DFT results

When TiCrS<sub>4</sub> (No. 10) is calculated with HSEsol, the theoretical VBM–CBM gap is 0.0 eV. When the (010) surface of HfTiGe<sub>2</sub> (No. 38) (5.7 Å thick) is calculated with MS2 (remark: doubtful: it includes the strain energy of another functional's geometry), the surface energy per unit area is 1.9 J/m². We ran SevenNet-0 (machine-learned potential) on IrPt2Pd2Ni3Si4 (Pm) and found that its K<sub>0</sub> is 193 GPa. When the (11-20) surface of Li<sub>2</sub>NbBiO<sub>6</sub> (No. 148) (10.4 Å thick) is calculated with DFT (r2SCAN), the surface energy per unit area is 1.1 J/m². When a neutral Te interstitial in SnGe2SeTe2 (P3m1) (24-atom cell) is calculated with AM05, the theoretical energy of the lowest unoccupied state relative to the highest occupied state is 0.000 eV. When a (001) film of TaC (with a thickness of about 9 Å) is calculated with PW91, the electron work function is 3.5 eV. In the lab, the (111) surface of Al (Fm-3m) shows a work function of 4.3 eV (single crystal, (111) face). When the (111) surface of Al (Fm-3m) (14.0 Å film) is calculated with DFT (r2SCAN), the electron work function is 4.1 eV. We ran DFT (PBE) on a (100) film of Al<sub>2</sub>Cu (about 9 Å thick, with cobalt in place of the outermost aluminum) and found that its average distance from each atom to its closest neighbor is 2.317 angstrom, its thickness d from the bottommost to the topmost atom is 6.197 angstrom and its d<sub>NN</sub> between a substituted site and the rest of the film is 2.264 angstrom. When the (11-20) surface of GaAlP<sub>2</sub> (No. 156) (7.7 Å thick) is calculated with DFT (LDA), the ionisation energy is 5.8 eV. When Sb<sub>Se</sub> in PbSnSSe (No. 25) (1 in every 8 substituted) is calculated with DFT (PBE), the cell length a is 4.270 angstrom, the unit cell dimension b is 5.995 angstrom, the lattice parameter c is 4.468 angstrom, the average nearest-neighbor distance at the 6-coordinate dopant site is 3.101 angstrom and the relative change in volume per atom is 1.177 %. We ran DFT (PBEsol) on Ti substituting for Sc (site 2 of 2) in YScAlN3 (P1) (1 in 4) (remark: doubtful: it relaxed to a cell whose proportions differ from the given one's by over 8%) and found that its ΔE<sub>sub</sub> is 0.5 eV. When the (001) surface of alpha-MoSi2 (I4/mmm) (15.6 Å film) is calculated with DFT (r2SCAN) (remark: doubtful: it includes the strain energy of another functional's geometry), the surface energy per unit area is 2.4 J/m².